ScV2Ga4 (space group I4/mmm) by r²SCAN -> formation enthalpy -0.48 eV per atom
Mg2Cd2ZnS5 (space group Cm) by r2SCAN+D3(BJ)-ATM (remark: doubtful: it includes the strain energy of another functional's geometry) -> formation enthalpy -1.22 eV per atom
In4SiGe3O14 (space group R-3m) by r2SCAN+D3(BJ) -> formation enthalpy -2.04 eV per atom
HfTiIr2Cu2Ga2 (space group P-4m2) by HSE06 -> formation enthalpy -0.63 eV per atom
NbW3Mo6 (space group Amm2) by PET-OMat-S (machine-learned potential) -> formation enthalpy -0.05 eV per atom
Ga3Al2BAs6 (space group P3m1) by PBEsol -> formation enthalpy -0.20 eV per atom
ZrCuAg2 (space group I-4m2) by PET-OMAD-S (machine-learned potential) -> formation enthalpy -0.05 eV per atom
MoIrPt (space group I4mm) by OFR2 -> formation enthalpy -0.27 eV per atom
P2S (space group P21/m) by r2SCAN+rVV10 (remark: doubtful: it includes the strain energy of another functional's geometry) -> formation enthalpy -0.09 eV per atom; vs measured: P4S2 (phase not stated): formation enthalpy = -104 kJ/mol, or -0.1796 eV/atom (298 K)
In2GaPSb2 (space group P3m1) by r²SCAN -> formation enthalpy -0.24 eV per atom
MgAuGa (space group F-43m) by LDA -> formation enthalpy -0.43 eV per atom
Ca2La4Sn2CN (space group I4/mmm) by HSE06 -> formation enthalpy -0.81 eV per atom
Cs3LaSc2S6 (space group Cm) by PBEsol -> formation enthalpy -1.79 eV per atom
Ta2V4CN2 (space group C2) by SevenNet-0 (machine-learned potential) -> formation enthalpy -0.80 eV per atom
AgHg2AlSe4 (space group I-42m) by PBEsol -> formation enthalpy -0.39 eV per atom
Ba2FeLi (space group R3m) by PBEsol -> formation enthalpy 0.48 eV per atom
GaAl2PBi2 (space group P3m1) by r²SCAN -> formation enthalpy -0.07 eV per atom
HfAu4Zn3 (space group P4/mmm) by AM05 -> formation enthalpy -0.33 eV per atom
Cu2ZnI2Cl2 (space group Cmm2) by r2SCAN+SOC -> formation enthalpy -0.71 eV per atom
SnCd2ZnO4 (space group Imma) by r2SCAN+rVV10 -> formation enthalpy -1.17 eV per atom
ScSi (space group Pnma) by PBEsol -> formation enthalpy -0.91 eV per atom
YRuO3 (space group Pnma) by r²SCAN -> formation enthalpy -2.44 eV per atom
ScFeGa5 (space group P4/mmm) by PET-OMat-S (machine-learned potential) -> formation enthalpy -0.38 eV per atom
SrMg2Sb2 (space group I4/mmm) by r²SCAN -> formation enthalpy -0.80 eV per atom